Task: estimate the PBEsol+SOC result for S2SnTa (P63/mmc).
Answer: ω_p (E ∥ a) 5.1 eV and ħω_p,c 2.3 eV

Task: estimate the DFT (r2SCAN) result for Mo3W (Fm-3m).
Answer: intraband plasma frequency Ω_p 7.5 eV, rms electron speed at E_F 0.83 ×10⁶ m/s, density of states at the Fermi level for both spins 0.50 per eV per atom, EPC constant λ 0.36, electron–phonon transport coupling constant λ_tr 0.34 and median phonon energy weighted by α_tr²F(ω)/ω 23 meV